Simulation summary

Mg₂Pb₁₀Te₅Se₆S [#107] was studied in PET-OMat-S (machine-learned potential) (remark: doubtful: the cell and its end members may not have kept one structure), where its energy of mixing from Pb5MgSe3S3 and Pb5MgTe3Se3 in the P4/mmm structure equals 3.424 meV/atom.